| compound | symmetry | functional | remark | formation energy from the elements [eV/atom] |
|---|---|---|---|---|
| HfMoGe | Pnma | optB86b-vdW | doubtful: it includes the strain energy of another functional's geometry | -0.54 |
| rhombohedral MgOSc2 | R3m | r2SCAN+D3(BJ) | - | -1.59 |